DFT results

rutile titanium(IV) oxide [P4_2/mnm], interstitial Au atom; r2SCAN; d_min(Au–O), q = +5: 1.95 Å; d_min(Au–O), q = +3: 1.95 Å; d_min(Au–O), q = +1: 1.98 Å
monoclinic HfO2 [P21/c], interstitial Au; HSE06 (remark: this charge state isn't settled); d_min(Au–O), q = -2: 2.30 Å; d_min(Au–O), q = -3: 2.30 Å
ferroelectric orthorhombic zirconium(IV) oxide, Au on the Zr site; HSE06; d_min(Au–O), q = +1: 1.98 Å; displacement of Au from the lattice site in charge state +1: 0.34 Å; d_min(Au–O), q = 0: 1.99 Å; displacement of Au from the lattice site in charge state 0: 0.31 Å; d_min(Au–O), q = -1: 1.98 Å; displacement of Au from the lattice site in charge state -1: 0.27 Å